Formula & Case & Functional & Remark & Initial-state O 1s binding-energy shift (relative to its element's mean in the defect-free film) [eV] & Initial-state O 1s binding-energy shift (relative to the same atom without the defect) [eV] \\
\hline
amorphous In-Ga-Zn oxide (In:Ga:Zn = 2:1:2) & O atom (bonded to 1 In and 3 Zn; 2.96 Å from the defect) at two interstitial H from a split H2 (charge 0; as one H on metal and a hydroxyl; the metals nearest to either H are Zn at 1.6 Å, In at 2.7 Å, In at 2.8 Å, Zn at 2.8 Å and In at 3.1 Å) & r²SCAN & not checked against measurements; a learned potential made the glass; with the core hole its sign may differ & -0.07 & -0.55 \\